Computed values

formula, symmetry, theory, "optical dielectric constant (real part, 633 nm)", imaginary part of the dielectric function at 633 nm
ZrInAl2, No. 123, r2SCAN meta-GGA, 2.0, 13
LaAgZnGe2, No. 119, r2SCAN meta-GGA, 4.8, 17
TiTaIn2, P4/mmm, r2SCAN meta-GGA, 2.4, 18
Sr2In5Sn, I4mm, r2SCAN meta-GGA, -9.0, 21
Zr3TaRu4, No. 47, r2SCAN meta-GGA, 8.2, 22
ordered Ba0.5Sr0.5As3, No. 8, r2SCAN+rVV10, 15, 6.1
FePd2Au2, No. 139, r2SCAN meta-GGA, -11, 16
Mg3Rh4B2, No. 10, r2SCAN meta-GGA, -0.35, 18
CaAg5, No. 216, r2SCAN meta-GGA, -14, 7.8
ZrNb2B4, No. 71, r2SCAN meta-GGA, 1.7, 23
La8Mg, No. 139, r2SCAN meta-GGA, -18, 21
NbCu3, No. 59, r2SCAN meta-GGA, 2.8, 26
Sr3Ag2Au, No. 65, r2SCAN meta-GGA, -0.50, 7.8
Zr6PdAl, No. 139, r2SCAN meta-GGA, -5.7, 23
Y2Pt3GaSi4, No. 115, r2SCAN meta-GGA, 3.5, 16
CeRuB2, Pnma, r2SCAN meta-GGA, 7.8, 22
CrFeCo2, No. 123, r2SCAN meta-GGA, 3.8, 40
Pd5AuBi, No. 123, r2SCAN meta-GGA, -8.6, 17
VMoB2, No. 26, r2SCAN meta-GGA, -1.4, 20
La2Mg3Ga2, No. 12, r2SCAN meta-GGA, -4.0, 25
KTl2IrBr8, P2/m, r2SCAN+rVV10, 3.8, 2.6
CaPt2As2, P4/nmm, r2SCAN meta-GGA, -6.1, 10
ordered ScPt2Ge0.5Si0.5, No. 38, r2SCAN meta-GGA, 15, 21
SrRhZn2, No. 166, r2SCAN meta-GGA, -7.1, 17